Calculated properties

crystal; symmetry; theory; remark; ΔH_f [eV atom⁻¹]
tetragonal Hf2Mo3N5; I4/mmm; PBE; -; -0.80
orthorhombic PbBeSSe; Pmm2; LDA; doubtful: it includes the strain energy of another functional's geometry; -0.38